Calculated properties

H* on O-precovered, Ni/Si-terminated NiSi(111) (10.4 O/nm²) (1.16 nm² cell) was studied in rev-vdW-DF2 (remark: this method missed its lab check on clean surfaces; the surface itself rearranges; the layer rearranges into a lower form than its reference; the layer has a lower arrangement that the search missed; the search may have missed a lower arrangement of the layer; may include a further rebuilding of the surface), where its energy of formation from H2(g) equals -0.31 eV and its shift in adsorption energy vs. the clean surface (positive if weaker) equals 0.30 eV.